Simulation summary

Task: estimate the GGA-PBEsol result for MAX-phase Nb2GaC (uniaxial strain ε = -1% along [0001]).
Answer: cell volume per atom 14.1 A^3/atom

Q: What does LDA give for InBi (P4/nmm) (under biaxial strain of +2.4% in the (110) plane, other dimensions fixed) (remark: doubtful: the k-mesh, or the interpolation on it, may be too coarse)?
A: The electronic density of states near the Fermi level (within about 0.2 eV) is 0.262 states/eV per atom and the mean magnitude of the group velocity on the Fermi surface is 6.372 10⁵ m/s.